CaMnGe (P4/nmm, no. 129) by r²SCAN -> spin polarisation of a current along its best direction 0.0 %, largest altermagnetic splitting 0.00 eV, mean altermagnetic splitting 0.000 eV
CoSnF8 (P-1, no. 2) by r2SCAN+U -> formation energy -2.15 eV/atom
CeNiBC (P4/nmm, no. 129) by the free ion's multiplets -> free f ion's effective moment at 300 K 2.6 μB
Cs2CuBeF6 (P21/m) by r²SCAN -> volume 17.5 Å³/atom
LaNb3O6 (Immm, no. 71) by r²SCAN -> centre of the filled O p states -6.20 eV
Mg3Bi2 (Ia-3, no. 206) by a learned potential, on a structure that the potential relaxed and DFT didn't -> volume by a learned potential, on a structure that it relaxed and DFT didn't 30.64 Å³ per atom, formation energy by a learned potential, on a structure that it relaxed and DFT didn't -0.306 eV per atom, energy above rivals by a learned potential, on a structure that it relaxed and DFT didn't 12 meV per atom; vs experimental value: Mg3Bi2 (P-3m1): formation enthalpy = -36.5 kcal/mol, or -0.317 eV/atom
LiCaAlF6 (P42nm, no. 102) by HSE -> formation energy -3.69 eV/atom
Rb3Fe2Cl9 (P63mc) by r2SCAN+U+rVV10 -> volume 25.3 Å³/atom
Th2AlH4 (I4/mcm, no. 140) by r2SCAN+D4 -> density 8.74 g/cm³, energy above competing phases 37 meV/atom, states at Fermi level 0.21 per eV per atom
KZnP (P63/mmc, no. 194) by LAK -> density 3.05 g/cm³, energy above competing phases -121 meV/atom
TiMo2N2 (P-3m1, no. 164), NSP calculation by r²SCAN -> volume 11.0 Å³/atom
GeS (Cmcm, no. 63) by GGA-PBE -> density 4.08 g/cm³, energy above competing phases 46 meV/atom, cohesive energy 3.62 eV/atom; vs experimental value: GeS (Pnma): cohesive energy = 715 kJ/mol, or 3.71 eV per atom (heats of formation); GeS (amorphous): density = 3.31 g/cm³
AgInTe2 (I-42d) by r²SCAN -> formation energy -0.38 eV/atom; vs experimental value: formation enthalpy = -123 kJ/mol
MgTi2H6 (Immm, no. 71) by r²SCAN -> volume 7.6 Å³/atom
Ag5O(SO4)2 (Imm2) by r²SCAN -> calculated band gap 0.43 eV
TlGa4P5 (I-4, no. 82) by HSE -> calculated least direct gap 2.10 eV